At the rVV10 level, SnTe in R-3m (+1.5% biaxial strain in the (0001) plane, other dimensions held) (remark: without LO-TO splitting) shows a highest zone-center phonon frequency of 151 cm⁻¹.
According to DFT (r2SCAN), the molybdenum arsenide MoAs2 in No. 12 (+6.75% shear strain between [001] and [010]) (remark: without LO-TO splitting) has a highest zone-center phonon frequency of 306 cm⁻¹.
According to BEEF-vdW, MgZnPbSnS4 in No. 10 (+2.4% uniaxial strain along [010]) (remark: without LO-TO splitting) has a highest zone-center phonon frequency of 253 cm⁻¹.
According to DFT (r2SCAN), Sn2SiGe3 in No. 156 (remark: without LO-TO splitting) has a highest zone-center phonon frequency of 357 cm⁻¹.
At the MACE-MPA-0 (machine-learned potential) level, BaZnTe2O7 in Ama2 (-2% biaxial strain in the (001) plane) (remark: without LO-TO splitting) shows a highest zone-center phonon frequency of 755 cm⁻¹.
At the DFT (PBEsol) level, the cesium sodium yttrium selenide CsNaY2Se4 in No. 187 (remark: without LO-TO splitting) shows a highest zone-center phonon frequency of 230 cm⁻¹.
According to PET-MAD-S 1.6 (machine-learned potential), AlB2-type YSi2 (+1.6% uniaxial strain along [0001], other dimensions held) (remark: without LO-TO splitting) has a highest zone-center phonon frequency of 398 cm⁻¹.
At the hybrid DFT (HSE06) level, ZnCdSn2P3As in No. 1 (+2% biaxial strain in the (001) plane, other dimensions held) (remark: without LO-TO splitting) shows a highest zone-center phonon frequency of 333 cm⁻¹.